formula & case & method & remark & shortest bond length Ni-Si [Å] & longest bond length Ni-Si [Å] & bond length Ni-Cl (to the adsorbate) [Å] \\
\hline
bare NiSi(010), in the setting Pnma, whose b is the shortest axis & surface Ni atom (bonded to 4 Si, and to Cl of the adsorbate; 0.1 Å above the adsorbate-free surface's top heavy atom; one of 2 alike) beside reacted MoCl5 (split into Cl4Mo (on Ni and Si) and Cl (on Si)), coverage 0.89 per nm² & r²SCAN+rVV10 & the thin slab distorts; the surface is metastable, as it has a lower form; other products may be lower & 2.20 & 2.36 & 2.60 \\